1. Co3RuB5 (Cmcm): r2SCAN meta-GGA shear modulus G 123 GPa, modulus of elasticity in tension 327 GPa
2. tetragonal GeP (I4mm): r2SCAN meta-GGA shear modulus G 59 GPa, modulus of elasticity in tension 144 GPa
3. Sc$_2$MoTc$_3$ intermetallic (P6$_3$/mmc): DFT-LDA shear modulus G 45 GPa, modulus of elasticity in tension 126 GPa
4. MoBO₃ (Cmcm): r2SCAN+U shear modulus G 56 GPa, modulus of elasticity in tension 152 GPa
5. Hf2ZrB4C (R-3m): r2SCAN meta-GGA shear modulus G 228 GPa, modulus of elasticity in tension 523 GPa
6. barium ytterbium magnesium fluoride BaYbMg$_3$F$_{10}$ (P2$_1$/c): r2SCAN meta-GGA shear modulus G 35 GPa, modulus of elasticity in tension 90 GPa
7. Ce2O2Se (I4/mmm): r2SCAN meta-GGA shear modulus G 28 GPa, modulus of elasticity in tension 76 GPa
8. zinc beryllium oxide Zn$_4$BeO$_5$ (I-4): r2SCAN meta-GGA shear modulus G 57 GPa, modulus of elasticity in tension 153 GPa
9. calcium nickel oxide CaNi$_2$O$_4$ (P2$_1$/m): r2SCAN meta-GGA shear modulus G 67 GPa, modulus of elasticity in tension 174 GPa
10. thulium copper telluride TmCuTe$_2$ (P2/m): r2SCAN meta-GGA shear modulus G 23 GPa, modulus of elasticity in tension 60 GPa
11. palladium titanium oxide Pd$_2$TiO$_6$ (C2/m): r2SCAN meta-GGA shear modulus G 38 GPa, modulus of elasticity in tension 102 GPa
12. zirconium beryllium carbide Zr$_2$Be$_2$C$_3$ (R-3m): r2SCAN meta-GGA shear modulus G 188 GPa, modulus of elasticity in tension 440 GPa
13. hafnium molybdenum nitride Hf$_5$MoN$_6$ (C2/m): r2SCAN meta-GGA shear modulus G 148 GPa, modulus of elasticity in tension 379 GPa
14. magnesium tantalum vanadium oxide MgTaV$_2$O$_6$ (P1): r2SCAN+U shear modulus G 92 GPa, modulus of elasticity in tension 238 GPa
15. Ca$_2$Si$_5$N$_8$ (Cc): r2SCAN meta-GGA shear modulus G 97 GPa, modulus of elasticity in tension 246 GPa
16. Cs$_4$Te$_3$SeS$_2$ (Pm): r2SCAN+rVV10 shear modulus G 10 GPa, modulus of elasticity in tension 24 GPa
17. Sr2HfNbO6 (P21/c): r2SCAN+rVV10 shear modulus G 71 GPa, modulus of elasticity in tension 187 GPa
18. WSiP$_3$ (R-3m): rev-vdW-DF2 shear modulus G 42.3 GPa, modulus of elasticity in tension 104 GPa
19. La2In2BiSb3 (Pm): r2SCAN+rVV10 shear modulus G 33 GPa, modulus of elasticity in tension 83 GPa
20. calcium indium oxide Ca$_4$In$_2$O (I4$_1$/amd): r2SCAN meta-GGA shear modulus G 38 GPa, modulus of elasticity in tension 90 GPa
21. Mn$_2$MgLiGeAs (P4/nmm): r2SCAN meta-GGA shear modulus G 39 GPa, modulus of elasticity in tension 95 GPa
22. Na4PoO5 (P-1): r2SCAN meta-GGA shear modulus G 42 GPa, modulus of elasticity in tension 103 GPa
23. CuCsPTeSe$_2$ (P2$_1$/c): r2SCAN meta-GGA shear modulus G 7 GPa, modulus of elasticity in tension 18 GPa
24. manganese vanadium oxide MnVO$_3$ (Cc): r2SCAN meta-GGA shear modulus G 78 GPa, modulus of elasticity in tension 207 GPa